| crystal | symmetry | system | theory | remark | result | measured |
|---|---|---|---|---|---|---|
| RbCs₃Cl₄ | I4/mmm, #139 | - | HSE06@PBE | - | computed energy band gap 6.2 eV | - |
| Ni8CN | P4/mmm | spins alternating (100) planes | PBE | - | density of states N(E) averaged over approximately EF ± 0.2 eV 1.557 states/eV per atom; maximum site-projected spin moment 0.664 μB; relative energy E_rel (FM-initialized state taken as zero) 0.00 meV per Ni atom | - |
| SnOS | P4/nmm, #129 | - | PBE+D3(BJ) | - | ρ 5.931 g/cm3; average distance from each atom to its closest neighbor 2.390 angstrom; a-axis length 3.543 angstrom; unit-cell parameter c 7.439 angstrom; avg. NN distance at the Sn site (4 neighbors) 2.174 angstrom | SnOS (phase not stated): density = 5.31 g/cm³ (experimental, not X-ray) |
| BaCuSnO4 | I4mm | - | revPBE | - | cell volume per atom 15 Å3/atom | - |
| NiPdCsF₅ | Imma, #74 | - | r²SCAN | - | maximum site-projected spin moment 1.750 μB | - |
| Mn₄Na₄PAs₃ | P4mm, #99 | - | PBEsol | - | cell volume per atom 19 Å3/atom | - |
| Zr₂N₂O | Pm, #6 | - | HSE06@PBE | doubtful: the step to a band edge, which was taken from another method's bands, may not hold here | computed energy band gap 0.0 eV | - |
| ZnCd₂MgSe₄ | R3m, #160 | - | PBEsol | - | enthalpy of formation -0.7 eV/atom | - |